| crystal | space group | method | remark | ΔHf [eV/atom] |
|---|---|---|---|---|
| MgTeSe₄ | P2/c | PET-OMat-S (machine-learned potential) | - | -0.26 |
| LaYGa2 | P4/mmm | r2SCAN meta-GGA | - | -0.66 |
| YAgSeTe | R-3m | GGA-PBEsol | - | -1.05 |
| BaLaRu₂Ge₂ | P4mm | GGA-PBEsol | - | -0.56 |
| RbBrF₆ | R-3m | HSE06 hybrid DFT | - | -1.45 |
| PtNiCuAl₃ | P3m1 | MACE-MPA-0 (machine-learned potential) | - | -0.62 |
| Mg₂Mn₅STe₆ | R3m | r2SCAN meta-GGA | not the ground state | -0.75 |
| PtAu₅ | Cmmm | r²SCAN+rVV10 | - | 0.01 |
| KRhTe₂ | P-3m1 | GGA-PBEsol | - | -0.63 |
| CuGaSeS | Cc | r²SCAN+D3(BJ)-ATM | - | -0.66 |
| Al₄GeO₈ | C2/m | SevenNet-l3i5 (machine-learned potential) | - | -2.70 |
| CoPt₇Ge₂ | Cm | SevenNet-0 (machine-learned potential) | - | -0.18 |